Simulation summary

Formula & Symmetry & Functional & Calculated band gap [eV] \\
\hline
Mg8SeSTe6 & Pm & HSE06 hybrid DFT & 3.28 \\